Simulation summary

Compound & Symmetry & Theory & C44 [GPa] & VRH Poisson's ratio & Aggregate compressional wave velocity V$_{P}$ [km s⁻¹] & S-wave velocity of the polycrystalline material [km s⁻¹] & Debye temperature (elastic) [K] & experiment \\
\hline
RhCoP & P4/nmm, tetragonal & PET-OMat-S (machine-learned potential) & 76.94 & 0.318 & 6.260 & 3.232 & 470.0 & - \\
YSc2InC & P4/mmm & PET-OMAD-S (machine-learned potential) & 66.67 & 0.178 & 6.132 & 3.839 & 464.7 & - \\
chalcopyrite CdSnP2 & I-42d & optB88-vdW & 36.37 & 0.291 & 4.505 & 2.446 & 271.9 & Debye temperature 264 K (chalcopyrite) \\
YSc$_{2}$GaC & P4/mmm, tetragonal & PET-OMAD-S (machine-learned potential) & 63.07 & 0.168 & 6.464 & 4.083 & 501.1 & - \\